Calculated properties

hexagonal boron nitride, Sc dopant on a B site by DD-RSH-CAM -> upper limit of the stable charge-state range 1 e, q_min (lowest stable charge state) -1 e